Simulation summary

According to AM05, distrontium germanide (Fm-3m, cubic) (-1.5% strain applied along the [111] axis) has a strain energy per atom of 0.819 meV/atom and a tension-positive uniaxial stress of -0.464 GPa.